| Formula | Space group | Theory | Mean electronic relative permittivity | Long-wavelength refractive index (mean over directions) |
|---|---|---|---|---|
| Sn2OFI | Cmme, orthorhombic | r²SCAN | 6.362 | 2.522 |